Computed values

r²SCAN+rVV10 predicts that IrICl2 (space group Cmcm) has a crystal density of 6.46 g/cc, a decomposition energy ΔE_d (compound minus competing phases) of 104 meV/atom and a cohesive energy of 3.39 eV/atom.

r²SCAN gives La5Ge3 (space group P63/mcm) a crystal density of 6.17 g/cc, a decomposition energy ΔE_d (compound minus competing phases) of 39 meV/atom, a cohesive energy of 4.72 eV/atom and a D(E_F) of 0.68 per eV per atom.

r²SCAN+U predicts that CoVO4 (space group R-3) has a crystal density of 4.00 g/cc and a decomposition energy ΔE_d (compound minus competing phases) of 125 meV/atom.

As measured, WO3 (P21/c) has a density of 7.16 g/cm³ and a cohesive energy of 2439.8 kJ/mol (atomisation enthalpy at 298 K). r²SCAN gives tetragonal WO3 (space group P4/ncc) a crystal density of 7.11 g/cc, a decomposition energy ΔE_d (compound minus competing phases) of 5 meV/atom and a cohesive energy of 6.43 eV/atom.

PBEsol gives Nb3BN (space group Cmcm) a crystal density of 8.09 g/cc and a D(E_F) of 0.40 per eV per atom.

rev-vdW-DF2 predicts that Na2MgF4 (space group C2/m) has a crystal density of 2.44 g/cc.

r²SCAN+rVV10 gives SnNbO3F (space group Cc) a crystal density of 5.44 g/cc, a decomposition energy ΔE_d (compound minus competing phases) of 20 meV/atom and a cohesive energy of 5.82 eV/atom.

r²SCAN predicts that ScSn (space group I4_1/amd) has a crystal density of 5.72 g/cc, a decomposition energy ΔE_d (compound minus competing phases) of 50 meV/atom, a cohesive energy of 4.29 eV/atom and a D(E_F) of 0.84 per eV per atom.

r²SCAN+rVV10 predicts that GaOCl (space group Pca2_1) has a crystal density of 3.44 g/cc, a decomposition energy ΔE_d (compound minus competing phases) of 2 meV/atom and a cohesive energy of 4.20 eV/atom.

r²SCAN+rVV10 predicts that Ti3AuN (space group Pm-3m) has a crystal density of 8.51 g/cc, a decomposition energy ΔE_d (compound minus competing phases) of -72 meV/atom, a cohesive energy of 5.84 eV/atom and a D(E_F) of 0.84 per eV per atom.

r²SCAN+rVV10 gives InAlS3 (space group P6_1) a crystal density of 3.40 g/cc, a decomposition energy ΔE_d (compound minus competing phases) of 4 meV/atom and a cohesive energy of 4.14 eV/atom.

HSE06 predicts that LiZr2Te2S (space group R-3m) has a crystal density of 6.00 g/cc.

r²SCAN predicts that KCuThS3 (space group Cmcm) has a crystal density of 4.75 g/cc, a decomposition energy ΔE_d (compound minus competing phases) of -28 meV/atom and a cohesive energy of 4.95 eV/atom.

optB86b-vdW gives PSBr (space group Ama2) a crystal density of 2.81 g/cc.

r²SCAN+rVV10 gives CsBaBi (space group Pnma) a crystal density of 5.38 g/cc, a decomposition energy ΔE_d (compound minus competing phases) of -40 meV/atom and a cohesive energy of 2.78 eV/atom.

r²SCAN predicts that KZn4P3 (space group R-3m) has a crystal density of 4.10 g/cc, a decomposition energy ΔE_d (compound minus competing phases) of -8 meV/atom and a cohesive energy of 2.52 eV/atom.

r²SCAN gives ScCoC2 (space group Amm2) a crystal density of 5.10 g/cc, a decomposition energy ΔE_d (compound minus competing phases) of 2 meV/atom, a cohesive energy of 6.35 eV/atom and a D(E_F) of 0.36 per eV per atom.

r²SCAN gives Ba2Pb(PO4)2 (space group R-3m) a crystal density of 5.98 g/cc, a decomposition energy ΔE_d (compound minus competing phases) of 11 meV/atom and a cohesive energy of 5.58 eV/atom.

PBEsol gives Sc2TcPt (space group Fm-3m) a crystal density of 9.64 g/cc and a D(E_F) of 0.54 per eV per atom.

r²SCAN gives Pt4Zn2Si (space group P4/mmm) a crystal density of 15.07 g/cc, a decomposition energy ΔE_d (compound minus competing phases) of 46 meV/atom, a cohesive energy of 4.98 eV/atom and a D(E_F) of 0.22 per eV per atom.

r²SCAN predicts that Ti2W (space group P-3m1) has a crystal density of 9.47 g/cc, a decomposition energy ΔE_d (compound minus competing phases) of 46 meV/atom, a cohesive energy of 5.77 eV/atom and a D(E_F) of 1.02 per eV per atom.

r²SCAN+rVV10 gives Au4Sn5 (space group R3m) a crystal density of 10.94 g/cc, a decomposition energy ΔE_d (compound minus competing phases) of 32 meV/atom, a cohesive energy of 3.71 eV/atom and a D(E_F) of 0.42 per eV per atom.

r²SCAN+rVV10 predicts that CsLuI3 (space group P6_3/mmc) has a crystal density of 5.61 g/cc, a decomposition energy ΔE_d (compound minus competing phases) of 84 meV/atom, a cohesive energy of 3.44 eV/atom and a D(E_F) of 0.31 per eV per atom.

r²SCAN predicts that CsCl-type LuRh has a crystal density of 12.46 g/cc, a cohesive energy of 5.90 eV/atom and a D(E_F) of 0.32 per eV per atom.

r²SCAN gives RuOsB4 (space group Pmm2) a crystal density of 10.23 g/cc, a decomposition energy ΔE_d (compound minus competing phases) of -8 meV/atom, a cohesive energy of 6.81 eV/atom and a D(E_F) of 0.19 per eV per atom.

optB86b-vdW gives KInBr3 (space group R-3) a crystal density of 3.63 g/cc.

r²SCAN predicts that GeB2O5 (space group P3_221) has a crystal density of 3.04 g/cc, a decomposition energy ΔE_d (compound minus competing phases) of 43 meV/atom and a cohesive energy of 6.04 eV/atom.

r²SCAN predicts that AgZnAl (space group Pnma) has a crystal density of 7.07 g/cc, a decomposition energy ΔE_d (compound minus competing phases) of 30 meV/atom, a cohesive energy of 2.65 eV/atom and a D(E_F) of 0.12 per eV per atom.

r²SCAN predicts that Ba7(CN2)3F8 (space group C2/m) has a crystal density of 4.83 g/cc, a decomposition energy ΔE_d (compound minus competing phases) of 13 meV/atom and a cohesive energy of 5.58 eV/atom.

r²SCAN gives Tm2NiPd3In2 (space group Pn-3m) a crystal density of 10.85 g/cc, a decomposition energy ΔE_d (compound minus competing phases) of 42 meV/atom and a D(E_F) of 0.50 per eV per atom.

r²SCAN+rVV10 gives ordered AlI0.5Br0.5 (space group Cm) a crystal density of 3.04 g/cc, a decomposition energy ΔE_d (compound minus competing phases) of 245 meV/atom and a cohesive energy of 3.02 eV/atom.

r²SCAN+rVV10 gives Zr3CdN (space group Pm-3m) a crystal density of 7.36 g/cc, a cohesive energy of 5.74 eV/atom and a D(E_F) of 0.52 per eV per atom.